First-principles data

DFT (LDA) run on YRu₃Si₂ (yttrium ruthenium silicide) (space group P6/mmm, No. 191), under biaxial strain of -1.5% in the (11-20) plane finished: volume per atom = 15 Å^3/atom
DFT-PBEsol run on hexagonal ReB₂ (space group P6₃/mmc, No. 194), uniaxial strain ∥ [1-100]: -1% (remark: without LO-TO splitting) finished: top zone-centre optical mode = 803 cm^-1
PBE+D3(BJ) run on KCuF₂ (potassium copper fluoride) (space group P4/mmm, No. 123) finished: ⟨vF⟩ = 1.583 10⁵ m/s
DFT (LDA) run on GeBi₂Te₄ (space group R3m, No. 160) (remark: doubtful) finished: effective mass of electrons = 0.11 m₀